Computed values

crystal; symmetry; case; theory; result
ordered Ga₀.₂Al₀.₈Sb; Imm2, No. 44; p-type carriers; HSE06 with spin–orbit coupling; "Seebeck coefficient at 900 K (doping 1e+18 per cm³) 583 μV/K; Seebeck coefficient at 900 K (doping 1e+19 per cm³) 386 μV/K; Seebeck coefficient at 900 K (doping 1e+20 per cm³) 202 μV/K; Seebeck coefficient at 900 K (doping 1e+21 per cm³) 78 μV/K"
beta-B2O3; Cmc21; -; DFT (r2SCAN); "largest shear thickness coupling k2 5.8 %; largest clamped film e31f 0.90 C/m²; largest harvesting figure 14.3 GPa"